formula; symmetry; case; theory; remark; result
TaNbMoSi6; #3; neutral Nb-on-Si antisite defect (Nb_Si) (next to 1 Mo, 3 Nb, 9 Si and 1 Ta), 36-atom supercell; PBE; -; density of states within about 0.4 eV of the Fermi level 0.320 states/eV per atom
ordered Si2.5Ge0.5C2; #1; -; PBE; -; density of states within about 0.4 eV of the Fermi level 0.110 states/eV per atom
InAl3N3P; #8; neutral N self-interstitial (N_i), 24-atom supercell; PBEsol; doubtful; density of states within about 0.4 eV of the Fermi level 0.061 states/eV per atom
NiCu2Li; #123; substitutional Mg impurity at the Li site (Mg_Li), 1 out of 8; r2SCAN+rVV10; -; density of states within about 0.4 eV of the Fermi level 0.437 states/eV per atom
LiAg; #156; neutral missing Li atom (v_Li) (site 1 of 2), 36-atom supercell; BLYP; -; density of states within about 0.4 eV of the Fermi level 0.318 states/eV per atom
V2NbWO8; #44; -; PBEsol; -; "density of states within about 0.4 eV of the Fermi level 0.499 states/eV per atom; spin polarisation near the Fermi level 23.59 %"
L12 LuPd3; -; neutral missing Lu atom (v_Lu), 32-atom supercell; PBE; doubtful; density of states within about 0.4 eV of the Fermi level 0.692 states/eV per atom
RuCuAl4; R-3m; Ge substituting for Al (next to 1 Cu and 3 Ru), 1 in 16; PBE; doubtful: the average over energy may be far from the value at the Fermi level itself, and can even change the other way; density of states within about 0.4 eV of the Fermi level 0.377 states/eV per atom
As4P; #8; neutral missing As atom (v_As) (site 4 of 8), 30-atom supercell; PBE; -; density of states within about 0.4 eV of the Fermi level 0.261 states/eV per atom
TaMoC2; P-6m2; N substituting for C, 1 in 24; PBE; -; density of states within about 0.4 eV of the Fermi level 0.482 states/eV per atom
Ag3AsO4; #218; -; r2SCAN; -; density of states within about 0.4 eV of the Fermi level 0.255 states/eV per atom
Zr3C2; R-3c; (0001) surface, 10.7 Å film; PBEsol; -; density of states within about 0.4 eV of the Fermi level 0.727 states/eV per atom
Hf4C3N; #166; -0.5% biaxial epitaxial strain on (0001), i.e. {111} referred to the cubic parent cell; LDA; -; density of states within about 0.4 eV of the Fermi level 0.157 states/eV per atom
LaRu3Ge2; P6/mmm; -; optB88-vdW; -; density of states within about 0.4 eV of the Fermi level 0.890 states/eV per atom
WSnS4; Imma; -; PBEsol; -; density of states within about 0.4 eV of the Fermi level 0.389 states/eV per atom
CSi7; #38; neutral missing C atom (v_C), 32-atom supercell; PBE; -; density of states within about 0.4 eV of the Fermi level 0.210 states/eV per atom
Cr6CdGe; Pm-3; -; LAK; -; density of states within about 0.4 eV of the Fermi level 0.722 states/eV per atom
Ta5Si3; #69; substitutional Sb impurity at the Si site (Sb_Si) (10-fold site), 1 out of 12; PBEsol; -; density of states within about 0.4 eV of the Fermi level 0.387 states/eV per atom
ordered Sn0.5Ge0.5; #156; -; PBEsol; -; density of states within about 0.4 eV of the Fermi level 0.139 states/eV per atom
NbReB4; #187; neutral missing B atom (v_B) (site 1 of 6), 48-atom supercell; LDA; -; density of states within about 0.4 eV of the Fermi level 0.322 states/eV per atom
ordered Hf0.75Zr0.25NbN2; #187; substitutional B impurity at the N site (B_N) (next to 3 Hf and 3 Nb), 1 out of 16; WC; -; density of states within about 0.4 eV of the Fermi level 0.367 states/eV per atom
Ta4Co2N; #227; neutral missing Co atom (v_Co), 28-atom supercell; r2SCAN; -; "density of states within about 0.4 eV of the Fermi level 0.659 states/eV per atom; spin polarisation near the Fermi level -14.27 %; net spin moment of the cell 10.03 μB; largest spin moment on one atom 1.590 μB"
rutile IrO2; -; neutral missing Ir atom (v_Ir), 24-atom supercell; optB88-vdW; -; density of states within about 0.4 eV of the Fermi level 0.562 states/eV per atom
NdRh2Si2; #139; neutral missing Rh atom (v_Rh), 25-atom supercell; PBE; -; density of states within about 0.4 eV of the Fermi level 0.485 states/eV per atom